DFT results

Calculations on a surface Hf atom (bonded to 6 O, and to 2 C of the adsorbate; 1.1 Å below the adsorbate-free surface's top heavy atom) beside intact adsorbed C2H4 on clean monoclinic HfO2(-111) surface (adsorbed at an areal density of 0.76/nm²) with r2SCAN+rVV10 yield a shortest bond length Hf-O of 2.05 Å, a longest bond length Hf-O of 2.27 Å and a bond length Hf-C (to the adsorbate) of 2.90 Å.